DFT results

Calculations on a surface Ti atom (bonded to H and 8 Si; 0.1 Å below the adsorbate-free surface's top heavy atom) beside intact adsorbed W(NtBu)2(NMe2)2 on TiSi<sub>2</sub>(001) (Strukturbericht C54, clean surface) (surface coverage 0.64 nm⁻²) with r2SCAN on r2SCAN+rVV10 geometries (remark: the thin slab distorts; the surface is metastable, as it has a lower form; partly dissociated, with a bond stretched by over 18%; a bond of the surface opens) yield a Bader charge of Ti (ground state) of 1.23 e and a Bader charge of Ti (with the core hole, counting its charge) of 0.83 e. Calculations on a surface Ti atom (bonded to 5 O, and to C of the adsorbate; 0.7 Å below the adsorbate-free surface's top heavy atom; one of 2 alike) beside intact adsorbed MgCp2 on clean anatase-TiO<sub>2</sub>(101) slab (surface coverage 0.86 nm⁻²) with r2SCAN on r2SCAN+rVV10 geometries (remark: partly dissociated, with a bond stretched by over 18%; less sure, as electrons probably drifted into a level that the hole pulls down) yield a Bader charge of Ti (with the core hole, counting its charge) of 1.99 e.